La1 Mn1 Si2 (Cmcm, orthorhombic) by PBE → electronic density of states near the Fermi level (within about 0.2 eV) 0.398 states/eV per atom, spin polarization ratio near the Fermi energy -18.73 %, largest single-site spin moment (m_max) 1.961 Bohr magnetons [observed: ordered moment = 2.07 μB (TbFeSi2 type, for Mn, neutron diffraction)]
AgNi (P4/mmm), +2.4% uniaxial strain along [001] by PBEsol → electronic density of states near the Fermi level (within about 0.2 eV) 1.444 states/eV per atom, average vF 2.568 10⁵ m/s, spin polarization ratio near the Fermi energy -52.94 %, largest single-site spin moment (m_max) 0.273 Bohr magnetons, energy relative to the unstrained structure 1.759 meV/atom, uniaxial stress (tension positive) 1.888 GPa
Hf2Nb2MoC5 (R-3m), on the lattice of Ta2Nb2MoC5 by r2SCAN+rVV10 → electronic density of states near the Fermi level (within about 0.2 eV) 0.285 states/eV per atom
Ca2RuNbO6 (I4/m), on the lattice of Sr2RuNbO6 by SCAN → electronic density of states near the Fermi level (within about 0.2 eV) 0.375 states/eV per atom, spin polarization ratio near the Fermi energy -99.98 %, largest single-site spin moment (m_max) 0.795 Bohr magnetons